Compound & Space group & Theory & Result \\
\hline
Hf$_3$Nb$_3$Sn$_2$ intermetallic & R32, rhombohedral & r2SCAN & plasma frequency 3.39 eV; √⟨v_F²⟩ 2.67 ×10⁵ m/s; electrical resistivity times electron MFP 12.6 ×10⁻¹⁶ Ω m²; ω$_p$,min 3.28 eV; plasma frequency along the direction where it is highest 3.45 eV; ρλ product along the best axis 12.2 ×10⁻¹⁶ Ω m² \\
Mn$_4$AuGaN$_2$ (manganese gold gallium nitride) & P-6m2, hexagonal & r2SCAN & plasma frequency 2.73 eV; √⟨v_F²⟩ 2.97 ×10⁵ m/s; electrical resistivity times electron MFP 22.5 ×10⁻¹⁶ Ω m²; ω$_p$,min 1.38 eV; plasma frequency along the direction where it is highest 3.19 eV; ρλ product along the best axis 17.0 ×10⁻¹⁶ Ω m² \\
pyrite-type PdSb$_2$ & - & r2SCAN & plasma frequency 2.88 eV; √⟨v_F²⟩ 4.97 ×10⁵ m/s; electrical resistivity times electron MFP 31.0 ×10⁻¹⁶ Ω m² \\
Hf$_2$TiNi$_2$ intermetallic & Immm, orthorhombic & r2SCAN & plasma frequency 3.70 eV; √⟨v_F²⟩ 3.02 ×10⁵ m/s; electrical resistivity times electron MFP 11.3 ×10⁻¹⁶ Ω m²; ω$_p$,min 2.61 eV; plasma frequency along the direction where it is highest 4.37 eV; ρλ product along the best axis 8.53 ×10⁻¹⁶ Ω m² \\
CaLa2ScSe4 & P2/m & r²SCAN+rVV10 & plasma frequency 3.97 eV; √⟨v_F²⟩ 5.56 ×10⁵ m/s; electrical resistivity times electron MFP 18.4 ×10⁻¹⁶ Ω m²; ω$_p$,min 3.83 eV; plasma frequency along the direction where it is highest 4.06 eV; ρλ product along the best axis 17.9 ×10⁻¹⁶ Ω m² \\
La$_2$Au$_4$SnBi intermetallic & P-3m1, trigonal & r2SCAN & plasma frequency 3.39 eV; √⟨v_F²⟩ 5.34 ×10⁵ m/s; electrical resistivity times electron MFP 24.5 ×10⁻¹⁶ Ω m²; ω$_p$,min 2.71 eV; plasma frequency along the direction where it is highest 3.69 eV; ρλ product along the best axis 20.9 ×10⁻¹⁶ Ω m² \\
Sc$_6$Sn$_2$CO & Fm-3m, cubic & r2SCAN & plasma frequency 2.58 eV; √⟨v_F²⟩ 3.16 ×10⁵ m/s; electrical resistivity times electron MFP 25.5 ×10⁻¹⁶ Ω m² \\
Ba$_2$PtS$_3$ (barium platinum sulfide) & Immm, orthorhombic & r²SCAN+rVV10 & plasma frequency 2.71 eV; √⟨v_F²⟩ 4.67 ×10⁵ m/s; electrical resistivity times electron MFP 40.9 ×10⁻¹⁶ Ω m²; ω$_p$,min 0.34 eV; plasma frequency along the direction where it is highest 4.63 eV; ρλ product along the best axis 14.5 ×10⁻¹⁶ Ω m² \\
HoB2C2 & P4/mbm & r2SCAN & plasma frequency 5.28 eV; √⟨v_F²⟩ 7.83 ×10⁵ m/s; electrical resistivity times electron MFP 15.0 ×10⁻¹⁶ Ω m²; ω$_p$,min 5.20 eV; plasma frequency along the direction where it is highest 5.32 eV; ρλ product along the best axis 13.9 ×10⁻¹⁶ Ω m² \\
Zr$_3$TaC$_4$ (zirconium tantalum carbide) & Cmmm, orthorhombic & r2SCAN & plasma frequency 5.22 eV; √⟨v_F²⟩ 8.22 ×10⁵ m/s; electrical resistivity times electron MFP 14.9 ×10⁻¹⁶ Ω m²; ω$_p$,min 5.20 eV; plasma frequency along the direction where it is highest 5.26 eV; ρλ product along the best axis 14.6 ×10⁻¹⁶ Ω m² \\
Y2NiSi & P21/m & r2SCAN & plasma frequency 2.00 eV; √⟨v_F²⟩ 3.19 ×10⁵ m/s; electrical resistivity times electron MFP 42.9 ×10⁻¹⁶ Ω m²; ω$_p$,min 1.02 eV; plasma frequency along the direction where it is highest 2.51 eV; ρλ product along the best axis 28.9 ×10⁻¹⁶ Ω m² \\
Ti$_3$TaRh$_2$ intermetallic & P4/mmm, tetragonal & r2SCAN & plasma frequency 4.26 eV; √⟨v_F²⟩ 4.06 ×10⁵ m/s; electrical resistivity times electron MFP 11.7 ×10⁻¹⁶ Ω m²; ω$_p$,min 2.17 eV; plasma frequency along the direction where it is highest 4.98 eV; ρλ product along the best axis 8.65 ×10⁻¹⁶ Ω m² \\
Sc3Ni8Au & R3m & r2SCAN & plasma frequency 3.07 eV; √⟨v_F²⟩ 2.63 ×10⁵ m/s; electrical resistivity times electron MFP 14.6 ×10⁻¹⁶ Ω m²; ω$_p$,min 3.01 eV; plasma frequency along the direction where it is highest 3.09 eV; ρλ product along the best axis 14.3 ×10⁻¹⁶ Ω m² \\
Zr$_4$Sn$_2$CN & P-3m1, trigonal & r2SCAN & plasma frequency 4.83 eV; √⟨v_F²⟩ 6.60 ×10⁵ m/s; electrical resistivity times electron MFP 14.8 ×10⁻¹⁶ Ω m²; ω$_p$,min 2.80 eV; plasma frequency along the direction where it is highest 5.58 eV; ρλ product along the best axis 11.3 ×10⁻¹⁶ Ω m² \\
MoRhPt$_4$ intermetallic & C2/m, monoclinic & r2SCAN & plasma frequency 4.54 eV; √⟨v_F²⟩ 3.12 ×10⁵ m/s; electrical resistivity times electron MFP 8.16 ×10⁻¹⁶ Ω m²; ω$_p$,min 4.13 eV; plasma frequency along the direction where it is highest 5.04 eV; ρλ product along the best axis 7.02 ×10⁻¹⁶ Ω m² \\
MgAgAl intermetallic & Amm2, orthorhombic & r2SCAN & plasma frequency 4.37 eV; √⟨v_F²⟩ 7.37 ×10⁵ m/s; electrical resistivity times electron MFP 20.1 ×10⁻¹⁶ Ω m²; ω$_p$,min 4.27 eV; plasma frequency along the direction where it is highest 4.53 eV; ρλ product along the best axis 19.5 ×10⁻¹⁶ Ω m² \\
Ba$_2$ZnSbTe$_5$ & Cmc2$_1$, orthorhombic & r²SCAN+rVV10 & plasma frequency 3.32 eV; √⟨v_F²⟩ 8.17 ×10⁵ m/s; electrical resistivity times electron MFP 39.6 ×10⁻¹⁶ Ω m²; ω$_p$,min 0.13 eV; plasma frequency along the direction where it is highest 4.20 eV; ρλ product along the best axis 24.3 ×10⁻¹⁶ Ω m² \\
Sc$_2$ZrCo$_3$ intermetallic & P-3m1, trigonal & r2SCAN & plasma frequency 4.19 eV; √⟨v_F²⟩ 5.25 ×10⁵ m/s; electrical resistivity times electron MFP 15.2 ×10⁻¹⁶ Ω m²; ω$_p$,min 4.01 eV; plasma frequency along the direction where it is highest 4.28 eV; ρλ product along the best axis 14.6 ×10⁻¹⁶ Ω m² \\
Tl3Ag2PaSe6 & C2/m & r²SCAN+rVV10 & plasma frequency 1.81 eV; √⟨v_F²⟩ 2.67 ×10⁵ m/s; electrical resistivity times electron MFP 44.0 ×10⁻¹⁶ Ω m²; ω$_p$,min 0.49 eV; plasma frequency along the direction where it is highest 2.33 eV; ρλ product along the best axis 27.2 ×10⁻¹⁶ Ω m² \\
copper nickel cobalt sulfide CuNiCoS4 & Imma & r2SCAN & plasma frequency 1.52 eV; √⟨v_F²⟩ 2.07 ×10⁵ m/s; electrical resistivity times electron MFP 46.7 ×10⁻¹⁶ Ω m²; ω$_p$,min 1.46 eV; plasma frequency along the direction where it is highest 1.59 eV; ρλ product along the best axis 44.0 ×10⁻¹⁶ Ω m² \\
GeTe$_3$ & Pmm2, orthorhombic & r²SCAN+rVV10 & plasma frequency 7.68 eV; √⟨v_F²⟩ 14.3 ×10⁵ m/s; electrical resistivity times electron MFP 12.4 ×10⁻¹⁶ Ω m²; ω$_p$,min 7.04 eV; plasma frequency along the direction where it is highest 8.11 eV; ρλ product along the best axis 11.5 ×10⁻¹⁶ Ω m² \\
C14 HfAl$_2$ & - & r2SCAN & plasma frequency 2.14 eV; √⟨v_F²⟩ 3.12 ×10⁵ m/s; electrical resistivity times electron MFP 40.7 ×10⁻¹⁶ Ω m²; ω$_p$,min 2.06 eV; plasma frequency along the direction where it is highest 2.29 eV; ρλ product along the best axis 40.6 ×10⁻¹⁶ Ω m² \\
CoNi$_2$IrAl$_4$ intermetallic & R-3m, rhombohedral & r2SCAN & plasma frequency 4.92 eV; √⟨v_F²⟩ 5.70 ×10⁵ m/s; electrical resistivity times electron MFP 15.0 ×10⁻¹⁶ Ω m²; ω$_p$,min 4.62 eV; plasma frequency along the direction where it is highest 5.06 eV; ρλ product along the best axis 14.4 ×10⁻¹⁶ Ω m² \\
BaSr$_4$Al$_9$ intermetallic & R-3m, rhombohedral & r2SCAN & plasma frequency 3.04 eV; √⟨v_F²⟩ 4.62 ×10⁵ m/s; electrical resistivity times electron MFP 26.5 ×10⁻¹⁶ Ω m²; ω$_p$,min 1.61 eV; plasma frequency along the direction where it is highest 3.55 eV; ρλ product along the best axis 20.3 ×10⁻¹⁶ Ω m² \\